Computed values

With ωB97M-V/SMD//B3LYP-D4, we obtain for Si nitride Si-N bond cleavage by F⁻ (Si(NH2)2F-NHSiH3 cluster, water as solvent) (6 additional explicit water molecules, 1 M etchant, associative mechanism) (remark: this method missed its lab check; in ωB97M-V/SMD it lies below a neighboring minimum, so is no barrier from that side) a Gibbs energy of the sixth transition state relative to the separated reactants (H transfer, 25 °C) of -2.7 kJ/mol, a Gibbs energy of the seventh transition state relative to the separated reactants (H transfer, 25 °C) of 27.2 kJ/mol and a Gibbs energy of the ninth transition state relative to the separated reactants (Si-N breaks, 25 °C) of 26.4 kJ/mol.